Simulation summary

Compound, Space group, Case, Method, Remark, Result
MgMo2Si2, "P4/mbm, #127", "(100) surface, 13.2 Å film", HSEsol, -, electronic density of states near the Fermi level (within about 0.2 eV) 0.376 states/eV per atom
Sr2Ag3In6, P-62m, "(10-10) surface, 14.6 Å film", HSE06, doubtful, electronic density of states near the Fermi level (within about 0.2 eV) 0.276 states/eV per atom
Pt3Ru4, "I4/mmm, #139", -, r2SCAN, -, electronic density of states near the Fermi level (within about 0.2 eV) 0.813 states/eV per atom
AlNi3, "Pmmn, #59", "(001) surface, 4.3 Å film", HSEsol, -, electronic density of states near the Fermi level (within about 0.2 eV) 0.626 states/eV per atom
Co2Sb2Sr, "I4/mmm, #139", -, PBEsol, -, electronic density of states near the Fermi level (within about 0.2 eV) 0.580 states/eV per atom; spin polarisation near the Fermi level 5.06 %; maximum site-projected spin moment 0.776 Bohr magnetons
CaGaIrSn, "Cmc21, #36", "(110) surface, 11.8 Å film", r2SCAN, doubtful, electronic density of states near the Fermi level (within about 0.2 eV) 0.405 states/eV per atom
As2Ni4Yb, "P42/mnm, #136", "(001) surface, 7.4 Å film", r2SCAN, doubtful, electronic density of states near the Fermi level (within about 0.2 eV) 1.356 states/eV per atom
Ge3NbSiTi, "C2, #5", "(100) surface, 8.6 Å film", HSE06, -, electronic density of states near the Fermi level (within about 0.2 eV) 0.418 states/eV per atom